Calculated properties

We ran r²SCAN on an O atom (bonded to 1 Ga and 2 Zn; 3.44 Å from the defect) at an O vacancy (charge +2; the missing O was bonded to 1 In, 1 Ga and 1 Zn; nearest metals Ga at 2.1 Å, In at 2.4 Å, Zn at 2.4 Å, Zn at 2.8 Å and In at 3.2 Å) in reduced-density amorphous InGaZnO₄ (ρ = 5.24 g cm⁻³) (remark: such values missed their lab check; a learned potential made the glass) and found that its C_Q(¹⁷O) is 4.19 MHz and its electric field gradient asymmetry parameter is 0.19.